{"compound": "rhombohedral ordered In0.5Al0.5P0.25As0.75", "space_group": "R3m", "system": "+1.12% [1-100]/[11-20] shear strain", "method": "GFN1-xTB (tight binding)", "energy relative to the unstrained structure [meV per atom]": 0.126, "shear stress [GPa]": 0.163}
{"compound": "tetragonal IrRuGe4 (iridium ruthenium germanide)", "space_group": "P4/mmm", "method": "DFT-PBEsol", "K0 [GPa]": 150}
{"compound": "LaTaO4", "space_group": "Cmc21", "system": "-1% uniaxial strain along [010]", "method": "SevenNet-0 (machine-learned potential)", "energy relative to the unstrained structure [meV per atom]": 0.415, "uniaxial stress (tension positive) [GPa]": -0.948}
{"compound": "tetragonal MgAg2TiSe4 (magnesium silver titanium selenide)", "space_group": "I-4", "system": "+2.25% [110]/[001] shear strain", "method": "DFT-PBEsol", "energy relative to the unstrained structure [meV per atom]": 0.451, "shear stress [GPa]": 0.257}
{"compound": "orthorhombic intermetallic Pt4AgTiCu4", "space_group": "Pmmm", "system": "under biaxial strain of -1.5% in the (100) plane", "method": "DFT-PBEsol", "atomic volume [Å³/atom]": 13.6}
{"compound": "orthorhombic ordered In0.25Al0.75Sb", "space_group": "Amm2", "method": "DFT (r2SCAN)", "theoretical direct band gap [eV]": 1.166}
{"compound": "rhombohedral ordered Na0.5Li0.5SnCl3", "space_group": "R3", "method": "HISS+SOC", "theoretical direct band gap [eV]": 5.006, "G_VRH [GPa]": 4.53, "Young's modulus (Voigt–Reuss–Hill average) [GPa]": 11.72, "elastic stiffness c11 [GPa]": 19.43, "elastic stiffness c12 [GPa]": 11.06, "elastic stiffness c13 [GPa]": 4.30}
{"compound": "orthorhombic intermetallic AlSn3Cu2", "space_group": "Fmm2", "method": "optB86b-vdW", "enthalpy of formation [eV per atom]": 0.01}
{"compound": "orthorhombic Ti2VSi3 (titanium vanadium silicide)", "space_group": "Amm2", "system": "under biaxial strain of -1.6% in the (100) plane", "method": "TASK", "theoretical Eg [eV]": 0.00}
{"compound": "Sr4PtAu", "space_group": "P4/mmm", "method": "MACE-MPA-0 (machine-learned potential)", "elastic stiffness c44 [GPa]": 5.60, "Hill-averaged Poisson ratio": 0.322, "polycrystalline longitudinal sound velocity [km/s]": 2.768, "transverse sound velocity vt of the polycrystalline aggregate [km/s]": 1.417, "Debye characteristic temperature from elastic data [K]": 143.6}
{"compound": "hexagonal NaLuO2 (sodium lutetium oxide)", "space_group": "P63/mmc", "system": "under uniaxial strain of +2% in the [1-100] direction", "method": "DFT (r2SCAN)", "energy relative to the unstrained structure [meV per atom]": 3.747, "uniaxial stress (tension positive) [GPa]": 4.502}
{"compound": "tetragonal niobium digermanide", "space_group": "I4/mmm", "system": "in the VGe2 lattice", "method": "mBEEF", "DOS within ~0.2 eV of EF [states/eV per atom]": 0.277, "average Fermi velocity [10⁵ m/s]": 7.419}
{"compound": "tetragonal SnPb2CGe2", "space_group": "I-4m2", "method": "hybrid DFT (HSE06)", "lowest zone-centre optic mode frequency (negative when imaginary) [1/cm]": 41.41}
{"compound": "HfTiAg4Al2", "space_group": "P-6m2", "method": "DFT-PBEsol", "K0 [GPa]": 127}
{"compound": "cubic intermetallic MoFeCoPb", "space_group": "F-43m", "system": "in the CrFeCoPb lattice", "method": "hybrid DFT (HSE06)", "DOS within ~0.2 eV of EF [states/eV per atom]": 0.550, "spin polarization near the Fermi level [%]": -3.92, "maximum atom-resolved spin moment [Bohr magnetons]": 3.062}
{"compound": "monoclinic gadolinium pyrosilicate", "space_group": "C2/m", "system": "under biaxial strain of -0.75% in the (100) plane", "method": "rigid-ion Morse (force field)", "remark": "without LO-TO splitting", "highest Γ-point phonon frequency [1/cm]": 979}
{"compound": "YRuGe3", "space_group": "I4mm", "method": "PET-MAD-S 1.6 (machine-learned potential)", "atomic volume [Å³/atom]": 18.9}
{"compound": "half-Heusler ZrIrSb", "method": "DFT (r2SCAN)", "hole effective mass (harmonic mean over directions) [m0]": 0.339, "G_VRH [GPa]": 77.14, "Young's modulus (Voigt–Reuss–Hill average) [GPa]": 199.9, "elastic stiffness c11 [GPa]": 261.3, "elastic stiffness c12 [GPa]": 114.4}
{"compound": "tetragonal Ta3Si2 (tantalum silicide)", "space_group": "P4/mbm", "method": "DFT-PBEsol", "Debye characteristic temperature from elastic data [K]": 414.6}
{"compound": "trigonal intermetallic NiCu3Al2", "space_group": "P-3m1", "method": "hybrid DFT (HSE06)", "atomic volume [Å³/atom]": 12.8}
{"compound": "trigonal SrCrF6 (strontium chromium fluoride)", "space_group": "P312", "system": "in the SrMoF6 lattice", "method": "PBEsol+U", "remark": "without LO-TO splitting", "highest Γ-point phonon frequency [1/cm]": 577}
{"compound": "TiSn2Se6", "space_group": "R-3", "method": "r2SCAN+D3(BJ)", "remark": "doubtful: it relaxed to a cell whose proportions differ from the given one's by over 8%", "atomic volume [Å³/atom]": 25.1}
{"compound": "orthorhombic intermetallic Fe2Pd4CuPt", "space_group": "Cmmm", "method": "MACE-MPA-0 (machine-learned potential)", "G_VRH [GPa]": 69.82, "Young's modulus (Voigt–Reuss–Hill average) [GPa]": 185.4, "largest normal-mode wavenumber at the simulation cell's Brillouin-zone center [1/cm]": 231.0, "mixing energy relative to FePd2Cu and FePd2Pt in the I4/mmm structure [meV per atom]": 8.283, "Hill-averaged Poisson ratio": 0.328, "polycrystalline longitudinal sound velocity [km/s]": 4.878}
{"compound": "rhombohedral intermetallic CrRu2In", "space_group": "R-3m", "method": "PBEsol+SOC", "remark": "not the ground state", "magnetic moment per atom [μB per atom]": 0.00}